Simulation summary

Sn<sub>2</sub>SiSeS<sub>3</sub> (space group Cm); r2SCAN meta-GGA; electron effective mass m* 0.57 m_e
RhCoAl2 (space group Fm-3m), (110) surface, 16.4 Å film; WC; work function 5.0 eV